DFT results

## Zn₂MgS₃ [P31m, #157], V_S× (next to 1 Mg and 3 Zn), cell size N_atoms = 36
HSE06 results
calculated largest eigenvalue gap in the neighborhood of the Fermi level: 2.954 eV
calculated HOMO-LUMO energy gap ΔEHL: 2.954 eV